Calculated properties

According to DD-RSH-CAM, Li at an interstitial site (Liᵢ) in HZO (HfZrO₄) in Cmmm has a nearest-neighbour Li–O distance, charge state +1 of 1.87 Å and a nearest-neighbour Li–O distance, charge state 0 of 1.86 Å.